{"formula": "Ta(110) (clean surface)", "case": "surface Ta atom (bonded to H and 10 Ta, and to 2 Si of the adsorbate; 0.1 Å above the adsorbate-free surface's top heavy atom) beside reacted trisilylamine (split into H3NSi3 (on Ta) and 6 × H (on Ta)), adsorbate coverage of 0.81 per nm²", "xc": "r2SCAN+rVV10", "remark": "other products may be lower", "bond length d(Ta-H) [angstrom]": 2.03, "shortest Ta–Ta bond length [angstrom]": 2.72, "largest bond length d(Ta–Ta) [angstrom]": 3.56, "shortest Ta–Si bond length to the adsorbate [angstrom]": 2.61, "longest Ta–Si bond length to the adsorbate [angstrom]": 2.64}